Computed values

compound  symmetry  theory  remark  result
Eu2Zn4Si3Ge  Amm2  DFT (PBEsol)  -  formation energy referenced to the I4/mmm phases of EuZn2Si2 and EuZn2Ge2 2.357 meV/atom; ν_VRH 0.299; longitudinal wave speed cL in a polycrystal 4.338 km/s; aggregate shear-wave velocity VS 2.324 km/s; Debye temperature from elastic constants 295.9 K
Eu2Zn4SiGe3  Amm2  DFT (r2SCAN)  doubtful: it includes the strain energy of another functional's geometry  formation energy referenced to the I4/mmm phases of EuZn2Si2 and EuZn2Ge2 0.358 meV/atom